First-principles data

SrZn(CO₃)₂ (R3̄, #148) by r²SCAN -> electron Fröhlich coupling constant 5.18, polaronic binding energy of a conduction electron 236 meV, electron polaron effective mass 4.3 m0, dimensionless Fröhlich hole–phonon coupling constant 9.30, average energy of the polar longitudinal-optic modes 43 meV